Simulation summary

Task: estimate the DD-PBE0 on HSE06 geometries result for N substituting for O (N_O) in ferroelectric orthorhombic hafnium(IV) oxide (charge +2, spin 1/2, on the O site with 3 Hf at a mean 2.10 Å, about C1 symmetry, nucleus: Hf with 6 O at 1.99 to 2.28 Å and 1 N at 2.10 Å, 2.1 Å from the atom with the most spin) (remark: the electron may be partly the host's own).
Answer: net spin on the atom (in its Voronoi cell) 0.002 electrons

Task: estimate the DD-PBE0 on HSE06 geometries result for a Co interstitial (Co_i) in diamond cubic elemental silicon (charge +1, spin 1, about Td symmetry, nucleus: Si with 4 Si at 2.35 to 2.36 Å, 4.52 Å from the atom with the most spin, mean of 12 alike).
Answer: net spin on the atom (in its Voronoi cell) 0.009 electrons

Task: estimate the PBEsol on HSE06 geometries result for the H–Mg complex (H_i–Mg_Si) in α-quartz silicon(IV) oxide (charge 0, spin 1/2, about C1 symmetry, nucleus: Si with 4 O at 1.61 to 1.62 Å, 3.81 Å from the atom with the most spin).
Answer: net spin on the atom (in its Voronoi cell) 0.000 electrons

Q: What does r²SCAN on HSE06 geometries give for the H–As complex (H_i–As_Si) in 4H-carborundum (No. 186) (4H polytype, charge +1, spin 1/2, on the quasi-cubic site of Si, about Cs symmetry, nucleus: Si with 4 C at 1.87 Å and 1 H at 1.94 Å, 3.26 Å from the atom with the most spin) (remark: this charge is never the stable one)?
A: The net spin on the atom (in its Voronoi cell) is 0.021 electrons.

Q: What does HSE06 hybrid DFT give for Al on Si's site next to C on Si's site in β-Si3N4 (P63/m) (charge 0, spin 1/2, about C1 symmetry, nucleus: Si with 4 N at 1.72 to 1.74 Å, 1.72 Å from the atom with the most spin, the higher in isotropic coupling's size of 2 such)?
A: The net spin on the atom (in its Voronoi cell) is 0.007 electrons, the net s spin on the atom (in its PAW sphere) is -0.004 electrons, the net p spin on the atom (in its PAW sphere) is -0.006 electrons and the net d spin on the atom (in its PAW sphere) is 0.009 electrons.